Task: estimate the vdW-DF2 result for Sn₂Ni₃Cu₃ (Fmmm).
Answer: ΔHf 0.07 eV atom⁻¹